Calculated properties

| formula | space group | theory | remark | heat of formation [eV per atom] |
|---|---|---|---|---|
| IrNb8 | Fmmm, No. 69 | LDA | doubtful: it includes the strain energy of another functional's geometry | -0.2 |